formula  symmetry  method  formation energy from the elements [eV atom⁻¹]
V6O7F5  P1, No. 1  r2SCAN+U  -2.76
La2PtGa8  P4/mmm  r2SCAN  -0.56
Ba3Si2B6O16  P-1, No. 2  r2SCAN  -2.97
C8H14Cl4CuN4S2  P-1, No. 2  r2SCAN+rVV10  -0.28
Tl2Ag3P3O12  C2/c, No. 15  r2SCAN  -1.55
Mg-Ru-Cu-Ga compound MgRuCuGa  Pmmm, No. 47  r2SCAN  -0.22
Y3Mg3Pt2Ga  P-62m  r2SCAN  -0.81
Ca-Zn-Al compound Ca2Zn5Al3  P-4m2, No. 115  r2SCAN  -0.25